Computed values

r2SCAN+D3(BJ) predicts that tetragonal CsRbCa<sub>2</sub>Sb<sub>2</sub> (P4mm, No. 99) (remark: doubtful) has an electron effective mass of 0.65 electron masses.

AM05 gives monoclinic Hg<sub>3</sub>Zn<sub>2</sub>S<sub>5</sub> (Cm, No. 8) an electron effective mass of 0.07 electron masses.

rev-vdW-DF2 gives hexagonal Xe (xenon) (P6<sub>3</sub>/mmc, No. 194) (at 4 GPa) an electron effective mass of 0.30 electron masses.

r2SCAN+rVV10 predicts that trigonal Ga<sub>2</sub>B<sub>4</sub>As<sub>3</sub>Sb<sub>3</sub> (P3m1, No. 156) has an electron effective mass of 0.16 electron masses.

r2SCAN meta-GGA predicts that monoclinic Cd<sub>3</sub>Zn<sub>2</sub>Te<sub>4</sub>Se (Cm, No. 8) has an electron effective mass of 0.10 electron masses.

GFN1-xTB (tight binding) predicts that B4SbAsP2 (Pm) has an electron effective mass of 0.53 electron masses.

MS2 predicts that tetragonal Ba<sub>2</sub>SrSn<sub>2</sub>O<sub>7</sub> (I4/mmm, No. 139) (at 5 GPa) has an electron effective mass of 0.36 electron masses.

rVV10 gives monoclinic C<sub>13</sub>H<sub>10</sub>N<sub>4</sub>S<sub>5</sub> (C2, No. 5) an electron effective mass of 1.41 electron masses.

r2SCAN meta-GGA predicts that BeCd2Se2Te (P3m1) has an electron effective mass of 0.13 electron masses.

DFT (PBEsol) predicts that Rb3KCu2As2 (Pm) has an electron effective mass of 0.28 electron masses.

SOGGA predicts that orthorhombic CrSiO3 (Pmma, orthorhombic) (lattice fixed to that of ZnSiO3) has an electron effective mass of 0.60 electron masses.

DFT-LDA gives tetragonal Ag<sub>2</sub>BaNb<sub>2</sub>O<sub>7</sub> (I4/mmm, No. 139) an electron effective mass of 0.49 electron masses.

DFT (PBEsol) predicts that monoclinic Ba<sub>2</sub>N<sub>6</sub>BrF (Pm, No. 6) has an electron effective mass of 0.98 electron masses.

r2SCAN meta-GGA predicts that akimotoite (magnesium metasilicate) (ε_[1-100] = -3%, uniaxial) has an electron effective mass of 0.41 electron masses.

rSCAN predicts that trigonal MgZnO<sub>2</sub> (P3m1, No. 156) (ε_[11-20] = +1.5%, uniaxial) has an electron effective mass of 0.28 electron masses.

r2SCAN meta-GGA predicts that rhombohedral Sn<sub>3</sub>Ge<sub>2</sub>SiN<sub>8</sub> (R3m, No. 160) (ε_[1-100] = +1%, uniaxial) has an electron effective mass of 0.21 electron masses.